Ag at the coincidence interface of Ru(0001) with Si-terminated 3C-SiC(111), one solute atom per 0.76 nm², matched at 4:3 surface cells, rotated by 30°, SiC strained by 1.4% and 1.4% / RPBE (remark: not checked against measurements; an idealized interface, with no sites tried inside the SiC) / minimum segregation energy over all sites, relative to a substitutional site in bulk Ru (negative if bound) -1.00 eV